tungsten diarsenide (WAs₂) (I4/mmm, #139) by r2SCAN+D3(BJ) => electronic DOS in a window of about ±0.2 eV centered on the Fermi energy 0.679 states/eV per atom, ⟨vF⟩ 5.292 10⁵ m/s